initially unpassivated GaAs(110) with oxygen adsorbed to an areal density of 13.3 atoms/nm², removal of one surface atom as AsO(g), 1.35 nm² surface cell
functional: rev-vdW-DF2//r2SCAN+rVV10
remark: not checked against measurements; a rebuilt layer, which a real surface needn't reach; an upper bound
removal energy at the easiest site found, with any ligands taken from the surface: 4.36 eV